First-principles data

compound	symmetry	theory	specific surface energy [J/m²]
(022̄1)-oriented rhombohedral Cl3 Ga1 Mg1 surface	R3̄c, #167	DFT-r2SCAN	0.20
(101̄4)-oriented rhombohedral Fe3 Lu1 Sc1 V1 surface	R3m, #160	DFT-r2SCAN	2.02
(010)-oriented monoclinic Na1 Nb1 O6 Sr1 V1 surface	P2₁, #4	DFT-r2SCAN	0.96
(221)-oriented cubic Al3 Mn1 surface	Pm3̄m, #221	DFT-r2SCAN	1.13